DFT results

1. iron rhodium cobalt silicide FeRhCoSi (space group F-43m, #216), +1% axial strain in the [001] direction: r2SCAN+rVV10 net magnetic moment 1.40 μB/atom
2. Ir-Ni compound IrNi4 (space group I4/m, #87): PBEsol net magnetic moment 0.27 μB/atom
3. Ti-Pt-Al compound TiPtAl2 (space group Fm-3m, #225): HISS net magnetic moment 0.59 μB/atom
4. Co-Ti compound CoTi (space group P4/mmm, #123), keeping the CoMn lattice: PBEsol (remark: doubtful) net magnetic moment 0.00 μB/atom
5. nickel pyroarsenate (Ni2As2O7) (space group C2/m, #12), under an applied pressure of 15 GPa: mBJ net magnetic moment 0.36 μB/atom
6. MnCo5Pt2 (space group I4/mmm): optB86b-vdW net magnetic moment 1.47 μB/atom
7. La3Fe6Si2Ge (space group C2/m, #12): r²SCAN net magnetic moment 0.91 μB/atom
8. FeSb2 (space group I4/mcm): HSE06 net magnetic moment 1.00 μB/atom
9. half-Heusler DyPtBi: r²SCAN net magnetic moment 1.63 μB/atom
10. Cr-Ni-Pt compound Cr2NiPt5 (space group I4/mmm, #139): PBEsol net magnetic moment 0.63 μB/atom
11. Ti-Co-Ag-Cu compound TiCoAgCu (space group F-43m, #216): PBEsol net magnetic moment 0.17 μB/atom
12. BaCu3O4 (space group Cmmm): PBEsol+SOC net magnetic moment 0.06 μB/atom
13. vanadium ditelluride (VTe2) (space group P-6m2, #187): optB88-vdW+U net magnetic moment 0.43 μB/atom
14. Co4Rh (space group I4/m): optB88-vdW net magnetic moment 1.51 μB/atom
15. Cu-Pd-Ni compound Cu3PdNi4 (space group R-3m, #166): r²SCAN net magnetic moment 0.31 μB/atom
16. titanium vanadium cobalt arsenide TiVCo2As2 (space group P-4m2, #115): r2SCAN+rVV10 net magnetic moment 0.17 μB/atom
17. Heusler FeCo2Ge, [111] axis strained by +1.6%, remaining dimensions unchanged: MS0 net magnetic moment 1.50 μB/atom; vs measured: unstrained FeCo2Ge (Heusler, Fm-3m): saturation moment per atom 1.48 μB
18. Co-Ni-Al compound Co2NiAl (space group P4/mmm, #123), [110] axis strained by -3%, remaining dimensions unchanged: HSE03 net magnetic moment 0.86 μB/atom
19. strontium manganese oxide Sr2MnO3 (space group Immm, #71), +1% axial strain in the [010] direction: AM05 net magnetic moment 0.58 μB/atom
20. molybdenum tin sulfide Mo2SnS6 (space group P-3m1, #164), keeping the Hf2SnS6 lattice: rVV10 net magnetic moment 0.44 μB/atom
21. Mn-Tl compound MnTl12 (space group Im-3, #204): MGGAC net magnetic moment 0.32 μB/atom
22. vanadium thallium fluoride VTl2F4 (space group I4/mmm, #139), (001) in-plane biaxial strain of +2.4%: HISS net magnetic moment 0.43 μB/atom
23. vanadium(III) oxide chloride (VOCl) (space group C2/m, #12): HSE06+D3(BJ) net magnetic moment 0.67 μB/atom
24. BaEu4Y (space group P4/mmm), on the lattice of BaEu4Ca: r²SCAN net magnetic moment 5.25 μB/atom